Calculations on Ga6P3SbAs2 (Pm) with SCAN yield a theoretical band gap of 0.55 eV. Calculations on the Be<sub>3</sub>ZnSTeSe<sub>2</sub>(010) surface (Cm) (3.8 Å slab) with HSE06@PBE yield a theoretical band gap of 2.63 eV. Calculations on a 2D slab of HfSn<sub>3</sub>Se<sub>3</sub>S<sub>5</sub> with HSE06@PBE yield a theoretical band gap of 1.15 eV. With DFT (PBE), we obtain for Ti3Ta2NbC6 (P2/m) a theoretical band gap of 0.00 eV. With WC, we obtain for Mg<sub>8</sub>SnSi<sub>2</sub>Ge (I4/mmm) a theoretical band gap of 0.00 eV. Calculations on the zircon-type bismuth vanadium tetraoxide(110) surface (7.7 Å slab) with DFT (PBEsol) yield a theoretical band gap of 2.20 eV. With HSE06 hybrid DFT, we obtain for the (10-10) surface of NaSnSb (P63mc) (3.7 Å film) a theoretical band gap of 1.06 eV. Calculations on the lutetium orthoaluminate(11-20) surface (R3c) (10.5 Å slab) with DFT (PBE) yield a theoretical band gap of 3.71 eV.